crystal & space group & system & theory & remark & smallest-magnitude principal value of the ²⁹Si hyperfine tensor [MHz] & ²⁹Si principal hyperfine coupling constant (intermediate in magnitude) [MHz] & largest-magnitude principal value of the ²⁹Si hyperfine tensor [MHz] \\
\hline
diamond cubic Si & Fd-3m & B on Si's site next to In on Si's site, charge -1, spin 1/2, about C3v symmetry, nucleus: Si with 1 B at 2.04 Å and 3 Si at 2.39 Å, 2.04 Å from the atom with the most spin, mean of 3 alike & HSE06 & the isotropic part lacks core polarization & 15.5 & 18.0 & 19.0 \\
4H-carborundum & - & complex formed by an As-on-Si substitution and a Si monovacancy, 4H polytype, charge -1, spin 1, on the quasi-cubic site of Si and the quasi-cubic site of Si, about C1 symmetry, nucleus: Si with 4 C at 1.83 to 1.90 Å, 1.83 Å from the atom with the most spin, the lower in isotropic coupling's size of 2 such & HSE06 & the isotropic part lacks core polarization & 15.9 & 16.0 & 16.7 \\